## tetragonal SrRhAl$_{5}$ (P4/mmm)
r2SCAN meta-GGA results
Bader volume averaged over Sr sites: 16.8 Å³
Bader volume averaged over Rh sites: 37.4 Å³
Bader volume averaged over Al sites: 16.2 Å³

## NbOI2Br (C2)
r2SCAN with spin–orbit coupling results
valence-band spin splitting: 63 meV
linear-in-k valence-band spin-splitting parameter: 0.47 eV Å
CB spin splitting: 29 meV